Simulation summary

Calculations on Sn3Li14Rb2O14 [Immm] with r²SCAN shifted to the HSE06 gap yield a refractive index at long wavelengths of 1.73, an electronic permittivity of 2.98, a refractive index at 589 nm of 1.75, a birefringence at long wavelengths of 0.009, a birefringence at 589 nm of 0.010 and a Abbe number of 45.